CeYNi4 intermetallic (F-43m, cubic), spin polarization neglected; r²SCAN; V/N 15 Å^3/atom